Compound & Space group & Method & Result \\
\hline
CoNa2Se2 & No. 72 & r2SCAN meta-GGA & rms displacement along one axis at 0 K (Na) 0.077 Å; rms displacement along one axis at 0 K (Co) 0.049 Å; rms displacement along one axis at 0 K (Se) 0.049 Å \\
MgPd2 & No. 62 & r2SCAN meta-GGA & rms displacement along one axis at 0 K (Mg) 0.056 Å; rms displacement along one axis at 0 K (Pd) 0.038 Å \\
AsRuTe & No. 14 & r2SCAN meta-GGA & rms displacement along one axis at 0 K (Ru) 0.031 Å; rms displacement along one axis at 0 K (As) 0.037 Å; rms displacement along one axis at 0 K (Te) 0.031 Å \\
B2CoNb & No. 62 & r2SCAN meta-GGA & rms displacement along one axis at 0 K (Nb) 0.031 Å; rms displacement along one axis at 0 K (Co) 0.036 Å; rms displacement along one axis at 0 K (B) 0.054 Å \\
Cs2PdSb2 & No. 63 & r²SCAN+rVV10 & rms displacement along one axis at 0 K (Cs) 0.053 Å; rms displacement along one axis at 0 K (Pd) 0.050 Å; rms displacement along one axis at 0 K (Sb) 0.047 Å \\
Ba3N4O9Si6 & No. 143 & r2SCAN meta-GGA & rms displacement along one axis at 0 K (Ba) 0.038 Å; rms displacement along one axis at 0 K (Si) 0.040 Å; rms displacement along one axis at 0 K (O) 0.059 Å; rms displacement along one axis at 0 K (N) 0.052 Å \\
delta′-O3SiSr & No. 14 & r2SCAN meta-GGA & rms displacement along one axis at 0 K (Sr) 0.041 Å; rms displacement along one axis at 0 K (Si) 0.042 Å; rms displacement along one axis at 0 K (O) 0.059 Å \\
TlClO4 & Pnma & r2SCAN meta-GGA & rms displacement along one axis at 0 K (Tl) 0.049 Å; rms displacement along one axis at 0 K (Cl) 0.056 Å; rms displacement along one axis at 0 K (O) 0.084 Å \\
CsSmCdSe3 & Cmcm & r²SCAN+rVV10 & rms displacement along one axis at 0 K (Cs) 0.051 Å; rms displacement along one axis at 0 K (Sm) 0.038 Å; rms displacement along one axis at 0 K (Cd) 0.044 Å; rms displacement along one axis at 0 K (Se) 0.045 Å \\
HfMg6S8 & No. 225 & r2SCAN meta-GGA & rms displacement along one axis at 0 K (Mg) 0.060 Å; rms displacement along one axis at 0 K (Hf) 0.035 Å; rms displacement along one axis at 0 K (S) 0.050 Å \\
CO8Rb3V & No. 8 & r2SCAN meta-GGA & rms displacement along one axis at 0 K (Rb) 0.054 Å; rms displacement along one axis at 0 K (V) 0.045 Å; rms displacement along one axis at 0 K (C) 0.058 Å; rms displacement along one axis at 0 K (O) 0.069 Å \\
CsCl-type CaPd & No. 221 & r2SCAN meta-GGA & rms displacement along one axis at 0 K (Ca) 0.054 Å; rms displacement along one axis at 0 K (Pd) 0.050 Å \\
PrGaO3 & Pnma & r2SCAN meta-GGA & rms displacement along one axis at 0 K (Pr) 0.032 Å; rms displacement along one axis at 0 K (Ga) 0.034 Å; rms displacement along one axis at 0 K (O) 0.055 Å \\
MgFeF5 & P21/c & r²SCAN+U & rms displacement along one axis at 0 K (Mg) 0.054 Å; rms displacement along one axis at 0 K (Fe) 0.039 Å; rms displacement along one axis at 0 K (F) 0.065 Å \\
Li5O6Re & No. 12 & r2SCAN meta-GGA & rms displacement along one axis at 0 K (Li) 0.087 Å; rms displacement along one axis at 0 K (Re) 0.027 Å; rms displacement along one axis at 0 K (O) 0.054 Å \\
BiMg2O6Sc & No. 146 & r2SCAN meta-GGA & rms displacement along one axis at 0 K (Bi) 0.026 Å; rms displacement along one axis at 0 K (Mg) 0.050 Å; rms displacement along one axis at 0 K (Sc) 0.040 Å; rms displacement along one axis at 0 K (O) 0.054 Å \\
O3PbV & No. 99 & r²SCAN+U & rms displacement along one axis at 0 K (Pb) 0.033 Å; rms displacement along one axis at 0 K (V) 0.038 Å; rms displacement along one axis at 0 K (O) 0.060 Å \\
LiGdSe2 & R-3m & r2SCAN meta-GGA & rms displacement along one axis at 0 K (Li) 0.122 Å; rms displacement along one axis at 0 K (Gd) 0.036 Å; rms displacement along one axis at 0 K (Se) 0.043 Å \\
AlCTa2 MAX phase & No. 194 & r2SCAN meta-GGA & rms displacement along one axis at 0 K (Ta) 0.026 Å; rms displacement along one axis at 0 K (Al) 0.051 Å; rms displacement along one axis at 0 K (C) 0.048 Å \\
HfN4Y3 & No. 65 & r2SCAN meta-GGA & rms displacement along one axis at 0 K (Y) 0.032 Å; rms displacement along one axis at 0 K (Hf) 0.028 Å; rms displacement along one axis at 0 K (N) 0.054 Å \\
CuIn5S4Se4 & No. 111 & r²SCAN+rVV10 & rms displacement along one axis at 0 K (Cu) 0.060 Å; rms displacement along one axis at 0 K (In) 0.043 Å; rms displacement along one axis at 0 K (Se) 0.045 Å; rms displacement along one axis at 0 K (S) 0.056 Å \\
MnSnO3 & R3c & r²SCAN+U & rms displacement along one axis at 0 K (Mn) 0.043 Å; rms displacement along one axis at 0 K (Sn) 0.030 Å; rms displacement along one axis at 0 K (O) 0.055 Å \\
CrRh3 & Pm-3m & r2SCAN meta-GGA & rms displacement along one axis at 0 K (Cr) 0.041 Å; rms displacement along one axis at 0 K (Rh) 0.032 Å \\
CrEr3S6 & No. 58 & r2SCAN meta-GGA & rms displacement along one axis at 0 K (Er) 0.033 Å; rms displacement along one axis at 0 K (Cr) 0.041 Å; rms displacement along one axis at 0 K (S) 0.048 Å \\
CuInTeS & Cc & r²SCAN+rVV10 & rms displacement along one axis at 0 K (Cu) 0.054 Å; rms displacement along one axis at 0 K (In) 0.042 Å; rms displacement along one axis at 0 K (Te) 0.039 Å; rms displacement along one axis at 0 K (S) 0.051 Å \\
B2MnO6Sr & No. 148 & r²SCAN+U & rms displacement along one axis at 0 K (Sr) 0.041 Å; rms displacement along one axis at 0 K (Mn) 0.035 Å; rms displacement along one axis at 0 K (B) 0.051 Å; rms displacement along one axis at 0 K (O) 0.055 Å \\
CaMgO2 & No. 59 & r2SCAN meta-GGA & rms displacement along one axis at 0 K (Ca) 0.043 Å; rms displacement along one axis at 0 K (Mg) 0.053 Å; rms displacement along one axis at 0 K (O) 0.056 Å \\
La2TiVO6 & P21/c & r²SCAN+U & rms displacement along one axis at 0 K (La) 0.034 Å; rms displacement along one axis at 0 K (Ti) 0.037 Å; rms displacement along one axis at 0 K (V) 0.037 Å; rms displacement along one axis at 0 K (O) 0.058 Å \\
AgAl2CuO4 & No. 187 & r2SCAN meta-GGA & rms displacement along one axis at 0 K (Ag) 0.036 Å; rms displacement along one axis at 0 K (Cu) 0.045 Å; rms displacement along one axis at 0 K (Al) 0.042 Å; rms displacement along one axis at 0 K (O) 0.048 Å \\
AlNi2Tm2 & No. 71 & r2SCAN meta-GGA & rms displacement along one axis at 0 K (Tm) 0.034 Å; rms displacement along one axis at 0 K (Ni) 0.046 Å; rms displacement along one axis at 0 K (Al) 0.051 Å \\
Ba2Cu3F2O4 & No. 139 & r2SCAN meta-GGA & rms displacement along one axis at 0 K (Ba) 0.040 Å; rms displacement along one axis at 0 K (Cu) 0.042 Å; rms displacement along one axis at 0 K (O) 0.065 Å; rms displacement along one axis at 0 K (F) 0.078 Å \\
BaLaCuSe2S & Cmcm & r²SCAN+rVV10 & rms displacement along one axis at 0 K (Ba) 0.041 Å; rms displacement along one axis at 0 K (La) 0.036 Å; rms displacement along one axis at 0 K (Cu) 0.057 Å; rms displacement along one axis at 0 K (Se) 0.043 Å; rms displacement along one axis at 0 K (S) 0.052 Å \\